AuAl2 (Fm-3m), free-standing 0.42 nm thick (110) film, 2 atomic layers, 300 K, current along [001]; PBEsol + non-self-consistent spin-orbit coupling on rescaled r²SCAN geometries (remark: not checked against measurements); ballistic conductance per unit width at E − E$_F$ = -0.2 eV 3.89 G₀/nm; ballistic conductance per unit width at E − E$_F$ = -0.1 eV 3.49 G₀/nm; ballistic conductance per unit width at E − E$_F$ = +0.1 eV 3.46 G₀/nm; ballistic conductance per unit width at E − E$_F$ = +0.2 eV 3.91 G₀/nm
Nb$_3$Al (Pm$\bar{3}$n, #223), free-standing (100) slab, 1.5 nm thick,, 11 atomic layers, both faces Al/Nb-terminated, 300 K, current along the less conductive in-plane <100> axis; PBEsol + non-self-consistent spin-orbit coupling on rescaled r²SCAN geometries (remark: not checked against measurements; functionals differ widely on its moments); ballistic conductance per unit width at E − E$_F$ = -0.2 eV 7.99 G₀/nm; ballistic conductance per unit width at E − E$_F$ = -0.1 eV 7.47 G₀/nm; ballistic conductance per unit width at E − E$_F$ = +0.1 eV 6.74 G₀/nm; ballistic conductance per unit width at E − E$_F$ = +0.2 eV 6.67 G₀/nm
Ni2Si (Pnma), free-standing 1.75 nm thick (001) film, 30 atomic layers, both faces Ni-terminated and cut 0.64 Å above the next Si layer, 300 K, current along [010]; PBEsol on rescaled r²SCAN geometries (remark: not checked against measurements); ballistic conductance per unit width at E − E$_F$ = -0.2 eV 10.8 G₀/nm; ballistic conductance per unit width at E − E$_F$ = -0.1 eV 11.8 G₀/nm; ballistic conductance per unit width at E − E$_F$ = +0.1 eV 13.2 G₀/nm; ballistic conductance per unit width at E − E$_F$ = +0.2 eV 15.3 G₀/nm
TaN (P-6m2), free-standing 1.3 nm thick (0001) film, 9 atomic layers, both faces Ta-terminated, with 6.7 Cl atoms/nm² adsorbed in an ordered layer on the top face, 300 K, current along [1-100]; PBEsol + non-self-consistent spin-orbit coupling on rescaled r²SCAN geometries (remark: not checked against measurements; a slightly lower magnetic state may exist; the adsorbed atoms are so close that they probably repel and overlap); ballistic Landauer conductance per width 4.48 G₀/nm; area-specific ballistic conductance G$_{bal}$/A 0.269 ×10¹⁵ S/m²; (G$_{bal}$/A)/(G$_{bal}$/A)_bulk 14.2; electrical conductivity normalized to the bulk value for the same constant relaxation time 12.8
Ir (Fm$\bar{3}$m, #225), free-standing (111) slab, 3.11 nm thick,, 14 atomic layers, with 7.8 N atoms/nm² adsorbed in an ordered layer on the top face, 300 K, current along [1-21]; r2SCAN (remark: not checked against measurements; the adsorbed layer is unstable against desorbing as molecules); ballistic Landauer conductance per width 60.2 G₀/nm; area-specific ballistic conductance G$_{bal}$/A 1.50 ×10¹⁵ S/m²; (G$_{bal}$/A)/(G$_{bal}$/A)_bulk 0.753; electrical conductivity normalized to the bulk value for the same constant relaxation time 0.584; ballistic conductance relative to the clean film along the same crystal direction 0.884
WSi$_2$ (I4/mmm, #139), free-standing (110) slab, 1.14 nm thick,, 5 atomic layers, with 5.6 N atoms/nm² adsorbed in an ordered layer on the top face, 300 K, current along [1-10]; r2SCAN (remark: not checked against measurements); ballistic Landauer conductance per width 6.38 G₀/nm; area-specific ballistic conductance G$_{bal}$/A 0.435 ×10¹⁵ S/m²; (G$_{bal}$/A)/(G$_{bal}$/A)_bulk 3.32; electrical conductivity normalized to the bulk value for the same constant relaxation time 1.27; ballistic conductance relative to the clean film along the same crystal direction 1.04
NiSi (Pnma, #62), free-standing (100) slab, 1.28 nm thick,, 20 atomic layers, both faces Si-terminated and cut 0.87 Å above the next Ni layer, with 5.4 O atoms/nm² adsorbed in an ordered layer on the top face, 300 K, current along [001]; PBEsol on rescaled r²SCAN geometries (remark: not checked against measurements); ballistic Landauer conductance per width 5.17 G₀/nm; area-specific ballistic conductance G$_{bal}$/A 0.314 ×10¹⁵ S/m²; (G$_{bal}$/A)/(G$_{bal}$/A)_bulk 0.614; electrical conductivity normalized to the bulk value for the same constant relaxation time 0.325; ballistic conductance relative to the clean film along the same crystal direction 0.811
PtAl$_2$ (Fm$\bar{3}$m, #225), free-standing (100) slab, 0.49 nm thick,, 3 atomic layers, both faces Al-terminated, 300 K, current along [011]; RPBE on rescaled r²SCAN geometries (remark: not checked against measurements); ballistic Landauer conductance per width 4.89 G₀/nm; area-specific ballistic conductance G$_{bal}$/A 0.760 ×10¹⁵ S/m²; (G$_{bal}$/A)/(G$_{bal}$/A)_bulk 0.878; electrical conductivity normalized to the bulk value for the same constant relaxation time 0.824